According to PET-MAD-S 1.6 (machine-learned potential), ordered CsCl<sub>0.8</sub>I<sub>0.2</sub> (P4/mmm) has a second-order elastic constant C<sub>44</sub> of 5.38 GPa.
According to MACE-MPA-0 (machine-learned potential), ordered Ge<sub>0.2</sub>Si<sub>0.8</sub> (R-3m) has a second-order elastic constant C<sub>44</sub> of 40.99 GPa.
According to SevenNet-l3i5 (machine-learned potential), LiAu<sub>3</sub>O<sub>2</sub> (R-3m) has a second-order elastic constant C<sub>44</sub> of 7.60 GPa, a Poisson's ratio (Voigt–Reuss–Hill average) of 0.428, a longitudinal acoustic velocity (polycrystalline average) of 2.664 km/s, a transverse elastic wave velocity in the polycrystal of 0.945 km/s and a Debye temperature from elastic constants of 126.1 K.
According to MACE-MPA-0 (machine-learned potential), Ni<sub>3</sub>SO<sub>6</sub> (R3) (remark: not the ground state) has a second-order elastic constant C<sub>44</sub> of 82.45 GPa.
At the MACE-MPA-0 (machine-learned potential) level, AuSbSSe (R3m) shows a second-order elastic constant C<sub>44</sub> of 3.06 GPa and a Poisson's ratio (Voigt–Reuss–Hill average) of 0.431.
According to DFT (PBE), ordered In<sub>0.5</sub>Ga<sub>0.5</sub>As (P3m1) (in the unit cell of InGaSb<sub>2</sub>) has a second-order elastic constant C<sub>44</sub> of 19.06 GPa.
According to r2SCAN meta-GGA, LuH<sub>2</sub> (Fm-3m) (in the unit cell of LaH<sub>2</sub>) has a second-order elastic constant C<sub>44</sub> of 20.45 GPa, a Poisson's ratio (Voigt–Reuss–Hill average) of -0.073, a longitudinal acoustic velocity (polycrystalline average) of 2.640 km/s, a transverse elastic wave velocity in the polycrystal of 1.929 km/s and a Debye temperature from elastic constants of 250.4 K.
According to PET-OMat-S (machine-learned potential), ErNbC<sub>2</sub> (R-3m) has a second-order elastic constant C<sub>44</sub> of 161.4 GPa, a Poisson's ratio (Voigt–Reuss–Hill average) of 0.210, a longitudinal acoustic velocity (polycrystalline average) of 6.621 km/s, a transverse elastic wave velocity in the polycrystal of 4.009 km/s and a Debye temperature from elastic constants of 560.1 K.